Computed values

When Ru grown on Ru(101̄1) by thermal Ru(EtBz)(CHD)/O₂/H₂ ALD (doses: 10 Pa for 2 s then 100 Pa for 10 s then 100 Pa for 10 s, with 5 s purges, PhEt: ethylbenzene, chd: 1,3-cyclohexadiene) is calculated with a mean-field microkinetic model on optB88-vdW//rev-vdW-DF2 (worse than guessing on published processes) (remark: this model missed its lab check; the model has no sink for the precursor's carbon, so any that stays limits growth; saturation is unsure, as dense layers rebuild the surface; self-limited growth), the net Ru loading per cycle at T = 100 °C is 1.5 atoms/nm², the net Ru loading per cycle at T = 200 °C is 2.9 atoms/nm², the net Ru loading per cycle at T = 300 °C is 2.5 atoms/nm² and the net Ru loading per cycle at T = 400 °C is 2.8 atoms/nm².